Computed values

1. gaseous nacnac, name: the neutral radical of the N,N'-dimethyl-2,4-pentanediiminato ligand: G0W0@ωB97X-D3(BJ)//ωB97X-D3(BJ) (remark: not checked against measurements) vertical ionization energy from occupied level 25 (counted from the HOMO, degenerate levels as one) 24.5 eV, vertical ionization energy from occupied level 26 (counted from the HOMO, degenerate levels as one) 28.0 eV, vertical ionization energy from occupied level 27 (counted from the HOMO, degenerate levels as one) 28.3 eV